{"compound": "GaIn3N3As", "space_group": "P3m1", "method": "r²SCAN", "crystal density [g/cm3]": 6.433, "average distance from each atom to its closest neighbor [Å]": 2.150, "lattice parameter along the a axis [Å]": 3.605, "c [Å]": 12.18, "d_avg (In site to first-shell neighbours) [Å]": 2.179}